Computed values

| formula | symmetry | theory | remark | bulk modulus [GPa] |
|---|---|---|---|---|
| hexagonal Ba2Ag2AsBi | P-6m2 | PET-MAD-S 1.6 (machine-learned potential) | - | 42 |
| cubic Ac4SeS3Cl4 | P-43m | PBEsol | - | 59 |
| Zn2Sn2Sb3P | C2 | PET-OMAD-S (machine-learned potential) | - | 50 |
| SrAgLaIn | P4mm | HSE06 | - | 36 |
| NaSnAs | P63mc | rev-vdW-DF2 | - | 28 |
| monoclinic InHgBi2P2 | Pm | PBEsol | - | 51 |
| Pt3Cd2Cu | P-3m1 | PBEsol | - | 184 |
| monoclinic Sr2Zn2In2Cd3Ga | C2 | PET-OMat-S (machine-learned potential) | doubtful: it relaxed to a cell whose proportions differ from the given one's by over 8% | 40 |
| monoclinic Li4SO3H4 | Pm | MACE-MPA-0 (machine-learned potential) | - | 38 |
| rhombohedral Sr2Sc | R-3m | HSE06 | - | 17 |
| hexagonal Cd6SeS5 | P-62m | PBEsol | - | 80 |
| orthorhombic Nb2WSi6 | C222 | PET-OMat-S (machine-learned potential) | - | 187 |
| YScBi2O8 | P2 | MACE-MPA-0 (machine-learned potential) | - | 123 |
| orthorhombic NbCoMo4 | Cmm2 | SevenNet-l3i5 (machine-learned potential) | - | 236 |
| orthorhombic ZrMn2B4 | Imm2 | MACE-MPA-0 (machine-learned potential) | doubtful: it relaxed to a cell whose proportions differ from the given one's by over 8% | 236 |
| ScInN2 | R-3m | LDA | - | 211 |
| rhombohedral CsKLiSb | R3m | PBEsol | - | 8 |
| orthorhombic MgZnLa4N4 | Cmmm | PET-OMAD-S (machine-learned potential) | - | 99 |
| orthorhombic Hf2ZrTa3Cr6 | Cmmm | PBEsol | - | 172 |
| orthorhombic Sc2InYN4 | Cmmm | r²SCAN | - | 192 |
| Li2MgZnH6 | R3 | HSE06 | - | 45 |
| monoclinic Na2LiAgAu2C6 | C2 | PBEsol | - | 36 |
| TiRhAl5 | P4/mmm | HSE06 | - | 125 |
| TaZnGe2 | P4/mmm | PBEsol | - | 131 |
| LaSrSb2As2 | Amm2 | PBEsol | - | 53 |
| tetragonal LiCuSc2Te4 | I-42m | LDA | - | 39 |
| orthorhombic BeZnTeSe | Pmc21 | PBEsol | - | 62 |
| tetragonal Al2WMo | P4mm | PET-MAD-S 1.6 (machine-learned potential) | - | 169 |
| rhombohedral Sc2GaAl3 | R-3m | MACE-MPA-0 (machine-learned potential) | - | 97 |
| Li4HF3 | Pm-3m | LDA | - | 77 |
| monoclinic Pt8NiAg | P2/m | PET-OMat-S (machine-learned potential) | - | 215 |
| tetragonal MgZnPb2As4 | I-4 | PET-OMat-S (machine-learned potential) | - | 43 |